Within ωB97M-V/SMD//B3LYP-D4, the intermediate minimum on the reaction profile for Ge–Si scission by NH2O⁻ in the water-solvated SiGe model cluster GeH(SiH3)(OH)-SiH3 (3 further explicit waters, etchant at 1 mol/L, direct path with no adduct; at this point: with the bond broken and a new group on the center) is found to have an intrinsic atomic orbital (IAO) charge on the Ge center of 0.99 e and an IAO charge on the leaving Si of -0.28 e.